DFT results

Rh2NiSn in I4/mmm, #139 / r2SCAN / magnetic polarization J: 0.30 T / spin polarization at the Fermi level: -51 %; vs experiment: Rh2NiSn (L2_1 Heusler, Fm-3m): saturation moment per atom 0.15 μB (4.2 K, in 66 kOe field)